According to DFT-PBEsol, NaCuO [I4/mmm] (+2% biaxial (001) strain at constant perpendicular cell length) has an average distance from each atom to its closest neighbor of 2.011 Å, a shortest Na–neighbor distance in the first coordination shell of 2.365 Å and a largest Na–ligand distance in the first coordination shell of 2.428 Å.